DFT results

| Formula | Symmetry | Method | Formation energy [eV/atom] |
|---|---|---|---|
| BaCu$_{2}$GaSn | P4/nmm | DFT-r2SCAN | -0.28 |
| AgAlZn$_{14}$ | Amm2 | DFT-r2SCAN | 0.02 |